hydroxylated monoclinic HfO2(-111) surface (2.3 terminal OH/nm², 2.3 bridging OH/nm²), surface Hf atom (bonded to 6 O, and to N of the adsorbate; 1.8 Å below the adsorbate-free surface's top heavy atom; one of 2 alike) beside the adsorbed product of the step O-H* + Ga(NMe2)3 → O-Ga(NMe2)2* + HNMe2, 0.76 nm⁻² coverage / HSE06 ΔSCF on r²SCAN+rVV10 geometries (remark: its lab check passed, but had no case like this; the product may have lower forms; less sure for a transition metal in a compound) / core-level Hf 4f7/2 binding-energy shift (relative to the substrate's own line): 0.11 eV